{"compound": "hexagonal CuNi3CaB", "space_group": "P6/mmm", "system": "Ag replacing Cu (Ag_Cu), 1 in every 6 substituted", "method": "HISS", "DOS within ~0.4 eV of EF [states/eV per atom]": 0.221}
{"compound": "tetragonal ZrHfN2O", "space_group": "I4mm", "method": "GGA-PBEsol", "GH [GPa]": 40.89, "E_Hill [GPa]": 113.1, "elastic modulus C11 [GPa]": 197.3, "elastic modulus C12 [GPa]": 137.5, "elastic modulus C13 [GPa]": 129.5}